compound & method & result \\
\hline
tetragonal CdGeAs2(110)/tetragonal CuInSe2(110) & r2SCAN+rVV10 & work of separation (WoS) 1.18 J/m2; shortest interfacial contact distance 2.36 Å; interface dipole -0.117 eV \\
hexagonal MoSe2(0001)/rhombohedral RbLaO2(0001) & r2SCAN+rVV10 & work of separation (WoS) 0.272 J/m2; shortest interfacial contact distance 3.42 Å; interface dipole 2.52 eV \\
cubic ScSb(100)/tetragonal WSi2(001) & r2SCAN+rVV10 & work of separation (WoS) 1.56 J/m2; shortest interfacial contact distance 2.52 Å; Φ(ScSb) − Φ(WSi2) -0.313 eV \\
Fm-3m Co2FeAl(111) on P42/nmc Nb4O5(101) & r2SCAN+rVV10 & work of separation (WoS) 3.03 J/m2; shortest interfacial contact distance 1.92 Å; Φ(Co2FeAl) − Φ(Nb4O5) 0.698 eV \\